formula; symmetry; system; functional; instantaneous local moment along one axis by DMFT on the frontier bands [μB]
Ruddlesden-Popper Sr3Mo2O7; I4/mmm; bands: r2scan, kelvin: 300; r²SCAN+DMFT on the frontier bands at 300 K; 1.55
Ba₃Ru₂O₉; No. 167; bands: r2scan, kelvin: 600; r²SCAN+DMFT on the frontier bands at 600 K; 1.98